Computed values

ωB97M-V/SMD//B3LYP-D4 gives the aqueous reaction H11N5Si3 (SMILES N[Si]1(N)N[SiH2]N[SiH2]N1) + H2O → Si(OH)(NH2)2(NHSiH2NHSiH2NH2) (1 M undissociated species in pure water, implicit solvent only) (remark: checked against only a few measurements) a Gibbs energy of reaction at 25 °C of -29.6 kJ/mol and an electronic energy of reaction of -65.0 kJ/mol.

r2SCAN+rVV10 predicts that acetylacetone (enol) adsorbed on α-cristobalite SiO2(101) with 4.9 Si-CH3 per nm² (coverage 0.61 per nm², intact) (remark: at best metastable, as a reacted form is lower in r2SCAN+rVV10) has a deformation energy of the surface of 0.04 eV, a deformation energy of the adsorbate of 0.02 eV, an interaction energy of the deformed adsorbate and surface of -0.48 eV and a nonlocal dispersion term of the adsorption energy of -0.32 eV.

B2GP-PLYP-D3(BJ)//ωB97X-D3(BJ) gives dissociative electron capture by B(OH)2 in the gas phase giving B(OH) + OH⁻ (remark: not checked against measurements) a thermochemical threshold energy at 0 K of 2.51 eV.

RPBE//rev-vdW-DF2 gives an adlayer of Al(CH3) on Al/Ir-terminated IrAl(110) (1.02 nm² cell) (remark: not checked against measurements) a mean formation energy per adsorbate (1.0 per nm², against Al(s), CH4(g) and H2(g)) of -1.00 eV, a mean formation energy per adsorbate (2.9 per nm², against Al(s), CH4(g) and H2(g)) of -0.93 eV, a mean formation energy per adsorbate (3.9 per nm², against Al(s), CH4(g) and H2(g)) of -0.88 eV, a mean formation energy per adsorbate (5.9 per nm², against Al(s), CH4(g) and H2(g)) of -0.75 eV, a mean formation energy per adsorbate (6.8 per nm², against Al(s), CH4(g) and H2(g)) of -0.58 eV and a mean formation energy per adsorbate (7.8 per nm², against Al(s), CH4(g) and H2(g)) of -0.38 eV.

rev-vdW-DF2 gives CH3Cl adsorbed on the Mo (321) facet (remark: this method missed its lab check on binding energies) a harmonic free energy of adsorption at 10 Pa (200 °C) of 0.22 eV, a harmonic free energy of adsorption at 10 Pa (300 °C) of 0.44 eV and a harmonic free energy of adsorption at 10 Pa (400 °C) of 0.65 eV.

DFT-HSE06 predicts that an In-site vacancy next to Al on the Zn site in IGZO [P2/m] (Ga and Zn ordered in rows, charge -1, spin 1/2, on the In site with 6 O at a mean 2.19 Å, about Cs symmetry, nucleus: In with 6 O at 2.11 to 2.29 Å, 3.97 Å from the atom with the most spin, mean of 2 alike) has a quadrupole coupling eQVzz/h of ¹¹⁵In of -135 MHz, a field-gradient asymmetry η of 0.37 and a net spin on the atom (in its Voronoi cell) of 0.000 electrons.

DFT-r2SCAN gives one carbon atom introduced into the amorphous Ti42Si8N50 structure (one structural model, bottleneck (highest saddle) of the easiest percolating pathway, distances to Ti: 1.99, 2.01, 2.13 Å) (remark: a learned potential made the glass) a Bader charge of C of -1.38 e, a rough partial volume of C of -0.1 Å³ and a largest displacement of a host atom (one of N) of 1.54 Å.

r2SCAN with semicore states predicts that an O atom (bonded to 3 Ga at 1.84 to 1.92 Å) (the 2nd highest in coupling of 3 such) in Ga2O3 in the amorphous phase (no defects, quench #4) (remark: such values missed their lab check; a learned potential made the glass) has a quadrupole coupling C_Q of ¹⁷O of 4.06 MHz.

ωB97M-V/SMD//B3LYP-D4 with no outer waters predicts that the aqueous species Ge(HO2)(OH)4⁻ (trigonal bipyramidal, singlet, ligand bound by 1 O, protonated at O; ligand, in any protonation state: peroxide) has a HOMO energy of -9.418 eV, a LUMO energy (may be a diffuse state) of 0.732 eV, a continuum solvation energy of -286.9 kJ/mol and a dipole moment (about the center of mass) of 3.21 D.

ωB97X-D3(BJ) gives gaseous TaF2Cl2⁺ (singlet, cation of: dichlorodifluorotantalum) a Ta-F distance (center to ligand) of 1.809 Å, a Ta-Cl distance (center to ligand) of 2.199 Å, a Cl-Ta-Cl angle of 109 degrees, a smallest Cl-Ta-F angle of 109 degrees, a largest Cl-Ta-F angle of 110 degrees and a F-Ta-F angle of 110 degrees.

r2SCAN+rVV10 predicts that a surface O atom (bonded to Ru, and to C of the adsorbate; 1.0 Å above the adsorbate-free surface's top heavy atom) beside reacted hexafluorobutadiene (split into F (on Ru) and C4F5 (on O and Ru)) on O(2×2)/Ru(0001) surface with hcp-site O at 1/4 ML coverage (adsorbed at an areal density of 0.99/nm²) (remark: other products may be lower) has a bond length O-Ru of 2.20 Å and a bond length O-C (to the adsorbate) of 1.22 Å.

harmonic transition-state theory on RPBE//rev-vdW-DF2 gives the elementary step Al(CH3CH(CH3)O)(CH3)2* → CH3CH(CH3)O* + Al(CH3)2* on Al3Ti(110) with Al termination (remark: only an estimate, as no saddle converged; a reactant or product has no intact minimum) a log10 of the backward rate constant in s⁻¹ (300 °C, per site at unit coverages) of 8.8.

HSE06 + Boltzmann transport with a constant mean free path gives fcc barium (structure optimized with r2SCAN) (remark: the same calculation in r2SCAN missed its lab check; this method found a gap on its coarse mesh, which may be false; the lattice has imaginary phonons at 295 K in one or more functionals) an apparent carrier density from the size of the mean Hall coefficient at 295 K of 0.152 ×10²² cm⁻³ and a Hall mobility at 295 K per nm of mean free path of 4.52 cm²/(V s).

PBEsol on r2SCAN+rVV10 geometries predicts that ferroelectric t-BaTiO3(001) (P4mm) between (001)-oriented platinum plates with no voltage across them (21 cation planes thick, ending in TiO2, fcc Pt strained to fit the film, abrupt single-domain model) (remark: the same calculation in r2SCAN+rVV10 missed its lab check; carriers spilled into the film in r2SCAN+rVV10, so barriers and fields reflect a pinned band edge, not the interface; includes any change in the interface's bonding) has a change in the electron barrier on polarization switching (pointing away from the electrode minus toward it) of 0.52 eV.

ωB97X-D3(BJ) predicts that the transition state of the gas-phase addition Nb((CH3)3CN)(N(CH3)2)3 + H2 → NbH((CH3)3CNH)(N(CH3)2)3 (singlet path) has a magnitude of the imaginary frequency of 1451 cm-1, a Nb-H distance (additional bond between the two reactants) of 1.92 Å, a Nb-H Mayer bond order (additional bond between the two reactants) of 0.28 and a total Hirshfeld charge on the first reactant's atoms of 0.09 e.

r2SCAN+rVV10 predicts that a thin-film Al0.67Sc0.33N(0001) capacitor (wurtzite phase, SrO-terminated SrNbO3(001) electrodes, short-circuited) (8 cation planes thick, ordered alloy with zigzag chains of the rarer cation, cubic perovskite SrNbO3 strained to fit the film, abrupt single-domain model, at the interface that the polarization points away from) (remark: not checked against measurements; an electrode reconstructed) has a distance from the film's outermost cations to the electrode's first plane of 2.92 Å, a buckling of the electrode's first plane of 0.60 Å, a Bader charge of the nearer half of the electrode of 2.77 e/nm², a mean Bader charge of the film's outermost N of -2.15 e and a greatest height of the film's N beyond its outermost cations of 0.73 Å.

binary-encounter-Bethe (BEB) theory on Hartree-Fock orbitals with an ωB97M-V threshold gives gaseous Mo(CO)(CNMe) (name: carbonyl(methyl isocyanide)molybdenum) (remark: not checked against measurements; Hartree-Fock's electronic state may differ from DFT's; a ground state's spin is unsure) a total electron-impact ionization cross section at 50 eV of 14.8 Å², a total electron-impact ionization cross section at 70 eV of 15.6 Å², a total electron-impact ionization cross section at 100 eV of 15.2 Å², a total electron-impact ionization cross section at 200 eV of 12.2 Å², a total electron-impact ionization cross section at 500 eV of 7.28 Å² and a total electron-impact ionization cross section at 1000 eV of 4.44 Å².

DFT-r2SCAN gives a Ga atom (bonded to 5 O; 3.52 Å from the defect) at an O vacancy holding one H (charge -1; as H on metal; the missing O was bonded to 1 In, 1 Ga and 1 Zn; nearest metals Ga at 1.9 Å, Zn at 1.9 Å, In at 2.2 Å, In at 3.5 Å and Ga at 3.5 Å) in a-In–Ga–Zn–O with cation ratio In:Ga:Zn = 2:1:2 (remark: such values missed their lab check; a learned potential made the glass; it may ionize in a larger cell; metals trap two of the electrons, and in HSE06 such forms are almost never as stable as charge +1) a quadrupole coupling C_Q of ⁷¹Ga of 11.5 MHz and a field-gradient asymmetry η of 0.42.

r2SCAN-D4//ωB97X-D3(BJ) gives the gas-phase dissociative electron attachment e⁻ + Si(CH2SiMe3)Cl3 → Si(CH2SiMe3)Cl2⁻ + Cl (remark: not checked against measurements) a thermochemical threshold energy at 0 K of 2.64 eV.

r2SCAN with spin–orbit coupling + Boltzmann transport with a constant mean free path gives Y3Tl5 [Cmcm] (structure optimized with r2SCAN, axes chosen so that c > a > b) (remark: the same calculation in r2SCAN missed its lab check) an apparent carrier density from the size of the mean Hall coefficient at 295 K of 3.10 ×10²² cm⁻³ and a Hall mobility at 295 K per nm of mean free path of 0.725 cm²/(V s).

DFT-r2SCAN predicts that interstitial N in Pt [Fm-3m] (most stable site, N next to 4 Pt) (remark: run without spin, though r2SCAN would give the crystal moments) has a shortest N-Pt distance of 1.92 Å and a distance of N from the nearest ideal Pt site of 1.71 Å.

ωB97X-D3(BJ) gives the reactant complex (RC) of the oxidative addition Ni(CO)3(g) + CH3OH(g) → NiH(CH3O)(CO)3(g) (spin singlet) a O-H distance (bond that the reaction breaks) of 0.96 Å, a O-H Mayer bond order (bond that the reaction breaks) of 0.97, a Ni-O distance (bond that the reaction forms) of 2.22 Å, a Ni-O Mayer bond order (bond that the reaction forms) of 0.17, a Ni-H distance (bond that the reaction forms) of 2.68 Å and a Ni-H Mayer bond order (bond that the reaction forms) of 0.00.

PBE0-D3(BJ)//ωB97X-D3(BJ) gives the gas-phase dissociative ionization e⁻ + GeH3(NEtMe) → GeH3 + NEtMe⁺ (rearranged) + 2 e⁻ (remark: not checked against measurements) a thermochemical threshold energy at 0 K of 8.11 eV.

rev-vdW-DF2 gives the surface reaction SiClCH2CHCH2(a) → CH2CHCH2(a) + SiCl(a) over Si-terminated IrSi(011) (axes b < a < c) (remark: this method missed its lab check; no saddle was found on the path) an energy of the proposed path's top above the adsorbed reactant of 0.94 eV.